ωB97M-V/SMD//B3LYP-D4 with no outer waters predicts that aqueous [HfF3(H2O)5]⁺ (dodecahedral, singlet) (remark: a structure keeps a stray imaginary mode) has a lowest Hf–F WBI of 0.63, a largest WBI among the Hf–F bonds of 0.68, a smallest Hf–O(water) Wiberg bond index (WBI) of 0.30 and a highest Wiberg bond index (WBI) between Hf and a coordinated water molecule of 0.34.